First-principles data

Ga2Ag2Mg (R-3m) by DFT-r2SCAN => electric field gradient (EFG) V_zz at gallium nuclei 3.41 ×10²¹ V/m², (V_xx − V_yy)/V_zz at the Ga site 0.00, Ga quadrupolar coupling constant C_Q (absolute value) 14.1 MHz, highest Ga NQR frequency 7.05 MHz
ZnNiCaSr (R3m) by r2SCAN+rVV10 => electric field gradient (EFG) V_zz at strontium nuclei -2.09 ×10²¹ V/m², (V_xx − V_yy)/V_zz at the Sr site 0.00, Sr quadrupolar coupling constant C_Q (absolute value) 15.4 MHz, highest Sr NQR frequency 2.57 MHz, electric field gradient (EFG) V_zz at calcium nuclei -0.01 ×10²¹ V/m², electric field gradient (EFG) V_zz at nickel nuclei 2.19 ×10²¹ V/m²
FeMnI4 (P-42c) by r2SCAN+U+rVV10 => electric field gradient (EFG) V_zz at manganese nuclei -0.36 ×10²¹ V/m², (V_xx − V_yy)/V_zz at the Mn site 0.96, Mn quadrupolar coupling constant C_Q (absolute value) 2.84 MHz, highest Mn NQR frequency 0.758 MHz, electric field gradient (EFG) V_zz at iron nuclei 19.6 ×10²¹ V/m², (V_xx − V_yy)/V_zz at the Fe site 0.00
Ti4Fe2Ba2O13 (C2/m) by r2SCAN+U => electric field gradient (EFG) V_zz at barium nuclei 12.2 ×10²¹ V/m², (V_xx − V_yy)/V_zz at the Ba site 0.60, Ba quadrupolar coupling constant C_Q (absolute value) 69.5 MHz, highest Ba NQR frequency 36.8 MHz, electric field gradient (EFG) V_zz at iron nuclei 2.78 ×10²¹ V/m², (V_xx − V_yy)/V_zz at the Fe site 0.01